Mg2Ni (Fm-3m)
functional: rSCAN
D(E) averaged from about 0.2 eV below to about 0.2 eV above EF: 0.374 states/eV per atom
mean Fermi velocity ⟨vF⟩: 7.907 10⁵ m/s

CrCl3 (chromium(III) chloride) (Pm-3m), in the unit cell of MoCl3
functional: WC
D(E) averaged from about 0.2 eV below to about 0.2 eV above EF: 1.223 states/eV per atom
mean Fermi velocity ⟨vF⟩: 1.436 10⁵ m/s
electron spin polarization in an energy window around EF: 98.87 %
maximum local spin moment: 2.717 μB
experiment: unstrained CrCl3 (hexagonal): ordered moment 2.7 μB (for Cr, neutron diffraction)

Hf3Mn2Ag (P4/mmm), external pressure of 15 GPa
functional: HSEsol
D(E) averaged from about 0.2 eV below to about 0.2 eV above EF: 0.354 states/eV per atom

Cd3SnSeTe3 (R3m)
functional: HSE06
D(E) averaged from about 0.2 eV below to about 0.2 eV above EF: 0.117 states/eV per atom